Relaxed structures from a DFT study of Zr on Si's site next to interstitial K in SiO2 (P3221)

They can include metastable forms, forms that only their symmetry keeps from distorting, and reference structures, such as a clean host or a free molecule. Many lattices were held, and may come from another functional. Learned potentials proposed many of the starting structures, and made any amorphous part.

A supercell with the defect (1 K, 96 O, 47 Si and 1 Zr atoms, net moment 1 μB), relaxed in HSE06:
145
Lattice="-12.2981 4.2602 0 -2.4596 -12.7805 0 7.3788 4.2602 10.8321" pbc="T T T"
Si -3.671 -6.291 0.022
Si -1.4 -2.274 0.018
Si -6.156 -10.571 0.068
Si -13.169 -5.95 0.089
Si -10.982 -2.033 0.061
O -4.611 -10.483 0.535
O -12.239 2.503 0.541
O -2.192 -6.004 0.579
O -7.066 -6.03 0.684
O -4.656 -1.872 0.66
O -9.548 -1.802 0.742
O -7.13 2.47 0.806
O -9.709 1.858 0.896
O -2.075 -10.822 1.022
O -11.846 -5.744 0.952
O -9.492 -6.897 1.129
O -7.104 -2.651 1.113
O -4.635 -6.736 1.248
O -12.038 -2.47 1.194
O -2.232 -2.815 1.262
O -4.6 2.142 1.391
Si -11.12 2.026 1.637
Si -3.548 -10.736 1.721
Si -1.22 -6.48 1.768
Si -3.657 -2.328 1.843
Si -10.855 -6.575 1.915
Si -6.101 -6.505 1.885
Si -8.491 -2.304 1.851
Si -6.09 2.151 1.984
O -11.6 0.637 2.285
O -11.53 -7.959 2.383
O -1.467 0.62 2.383
O -1.754 -7.829 2.458
O -4.212 -3.648 2.538
O -6.653 -7.855 2.564
O -9.03 -3.632 2.584
O -6.427 0.71 2.598
O 1.307 -1.136 2.809
O -3.6 -9.598 2.851
O -1.244 -5.309 2.87
O -8.274 -1.118 2.904
O -3.421 -1.094 2.852
O -6.073 -5.391 3.049
O -6.166 3.297 3.124
O -10.612 -5.649 3.193
Si -0.244 -4.209 3.467
Si -2.475 0.031 3.512
Si -10.029 4.201 3.527
Si -2.673 -8.501 3.59
Si -9.966 -4.279 3.728
Si -5.124 -4.267 3.694
Si -7.412 -0.004 3.66
Si -7.574 -8.432 3.762
O -11.17 -3.273 4.122
O -3.409 1.198 4.108
O -1.096 -3.029 4.15
O 1.319 1.083 4.151
O -3.633 -7.439 4.327
O -6.013 -3.094 4.317
O -8.431 1.087 4.266
O -8.388 -7.256 4.501
O 0.662 -4.91 4.581
O -1.722 -9.201 4.686
O -1.565 -0.546 4.713
O -9.119 3.558 4.691
O -4.152 -4.903 4.809
O -6.482 -0.596 4.829
O -4.17 3.61 4.841
O -9.059 -4.726 4.999
Si 1.226 -6.292 5.177
Si -1.018 -1.929 5.324
Si 1.262 2.197 5.317
Si -8.514 2.236 5.392
Si -3.616 2.19 5.362
Si -3.641 -6.28 5.455
Si -5.857 -1.948 5.455
O -9.535 -1.848 5.502
Si -8.555 -6.121 5.638
O -4.286 -1.726 5.816
O 0.483 -1.772 5.88
O 2.735 2.383 5.934
O -2.157 -6.094 6.036
O -7.059 2.529 6.018
O -2.212 2.451 6.099
O -7.128 -5.834 6.331
O -4.661 1.536 6.405
O 0.345 -6.69 6.487
O 0.277 1.73 6.502
O 2.843 -2.511 6.607
O -1.902 -2.371 6.595
O -4.634 -6.673 6.663
O -6.612 -2.388 6.77
O -7.143 6.16 6.769
Si 1.345 -2.301 7.145
Si -3.411 -2.153 7.101
Si -6.047 1.938 7.133
Si -1.101 -6.536 7.171
Zr -8.567 -2.286 7.176
Si 3.605 1.937 7.215
Si -1.137 2.016 7.214
Si -6.02 -6.318 7.391
O 0.788 -3.687 7.738
O -3.877 -3.553 7.754
O 3.176 0.487 7.777
O -1.535 -7.929 7.863
O -6.676 0.664 7.879
O -1.571 0.665 7.962
O -4.056 5.13 8.122
O 2.692 -7.963 8.163
O -5.75 3.095 8.207
O -1.076 -5.414 8.329
O 1.294 -1.218 8.342
O -3.49 -1.049 8.273
O -1.038 3.197 8.303
O 3.303 2.978 8.42
O -5.825 -5.119 8.484
O 4.226 -5.653 8.929
Si -0.081 -4.312 8.944
Si -4.716 -4.048 9.017
Si 2.246 -0.085 8.974
Si -2.554 0.006 9.049
Si -4.999 4.222 9.047
Si -0.056 4.261 9.004
Si -7.387 0.011 9.184
Si 4.217 4.055 9.184
O 1.338 1.074 9.617
O -0.94 5.445 9.638
O -0.962 -3.181 9.671
O -3.496 1.108 9.738
O -6.14 5.144 9.711
O 3.818 -3.205 9.765
O -5.443 -2.815 9.784
K -7.67 -3.838 9.855
O 0.9 -5.002 10.023
O -3.817 -4.789 10.114
O 3.377 5.124 10.057
O -1.68 -0.716 10.192
O 3.163 -0.692 10.151
O 5.169 3.234 10.238
O -4.079 3.603 10.208
O 0.764 3.555 10.199
O -6.218 -0.274 10.3
Si -1.108 -2.075 10.829
Si 1.278 2.157 10.81
Si -1.094 6.555 10.791
